Simulation summary

hybrid DFT (HSE06) run on alpha-quartz SiO2 (P3221), Ge on Si's site next to N on O's site, charge 0, spin 1/2, about C1 symmetry, nucleus: O with 1 Si at 1.62 Å and 1 Ge at 1.73 Å, 2.85 Å from the atom with the most spin finished: ¹⁷O HFC principal value Aii (lowest in magnitude) = 1.06 MHz, intermediate-magnitude principal value of the ¹⁷O hyperfine tensor = 1.34 MHz, ¹⁷O A-tensor eigenvalue of largest magnitude = -5.84 MHz, core contribution to the ¹⁷O Fermi contact term = 1.53 MHz